{"formula": "trigonal TaCrC", "sg": "P3m1", "case": "+1.5% biaxial strain in the (11-20) plane", "xc": "DFT (r2SCAN)", "strain normal to the (11-20) plane [%]": -0.775}
{"formula": "NiAs-type IrSn", "sg": "P63/mmc", "case": "+0.5% biaxial strain in the (11-20) plane", "xc": "DFT (r2SCAN)", "strain normal to the (11-20) plane [%]": -0.659}
{"formula": "trigonal CoNiCuAl3", "sg": "P3m1", "case": "+1.6% biaxial strain in the (11-20) plane", "xc": "DFT (r2SCAN)", "strain normal to the (11-20) plane [%]": -0.999}
{"formula": "wurtzite gallium monophosphide", "case": "-2.25% biaxial strain in the (11-20) plane", "xc": "DFT (r2SCAN)", "strain normal to the (11-20) plane [%]": 1.344}
{"formula": "In5GaP5As", "sg": "P3m1", "case": "+2% biaxial strain in the (11-20) plane", "xc": "DFT (r2SCAN)", "strain normal to the (11-20) plane [%]": -1.235}
{"formula": "trigonal barium silicide", "sg": "P-3m1", "case": "-2.25% biaxial strain in the (11-20) plane", "xc": "DFT (r2SCAN)", "remark": "doubtful: two programs disagree under PBEsol", "strain normal to the (11-20) plane [%]": 1.178}
{"formula": "trigonal In3BN3P", "sg": "P3m1", "case": "-1% biaxial strain in the (11-20) plane", "xc": "DFT (r2SCAN)", "strain normal to the (11-20) plane [%]": 0.794}
{"formula": "hexagonal cadmium(II) selenide", "case": "+1.6% biaxial strain in the (11-20) plane", "xc": "DFT (r2SCAN)", "strain normal to the (11-20) plane [%]": -1.720}
{"formula": "hexagonal SrAg5", "sg": "P6/mmm", "case": "+1.5% biaxial strain in the (11-20) plane", "xc": "DFT (r2SCAN)", "strain normal to the (11-20) plane [%]": -1.656}
{"formula": "trigonal ordered Zn0.5Hg0.5Te", "sg": "P3m1", "case": "+3% biaxial strain in the (11-20) plane", "xc": "DFT (r2SCAN)", "strain normal to the (11-20) plane [%]": -2.378}
{"formula": "BaIrF6", "sg": "R-3m", "case": "-1.5% biaxial strain in the (11-20) plane", "xc": "DFT (r2SCAN)", "remark": "doubtful: the cells may be in different spin or electronic states, so their differences needn't come from the stated change", "strain normal to the (11-20) plane [%]": 1.773}
{"formula": "rhombohedral Nb2V3Al", "sg": "R-3m", "case": "+1.2% biaxial strain in the (11-20) plane", "xc": "DFT (r2SCAN)", "strain normal to the (11-20) plane [%]": -1.283}
{"formula": "Nb2GaC MAX phase", "sg": "P63/mmc", "case": "+1.2% biaxial strain in the (11-20) plane", "xc": "DFT (r2SCAN)", "strain normal to the (11-20) plane [%]": -0.867}
{"formula": "delta-Pd2Al3", "case": "+2% biaxial strain in the (11-20) plane", "xc": "DFT (r2SCAN)", "strain normal to the (11-20) plane [%]": -1.592}
{"formula": "hexagonal WC", "sg": "P-6m2", "case": "+3% biaxial strain in the (11-20) plane", "xc": "DFT (r2SCAN)", "strain normal to the (11-20) plane [%]": -1.427}
{"formula": "rhombohedral B7P2As3Sb2", "sg": "R3m", "case": "+1.2% biaxial strain in the (11-20) plane", "xc": "DFT (r2SCAN)", "strain normal to the (11-20) plane [%]": -0.317}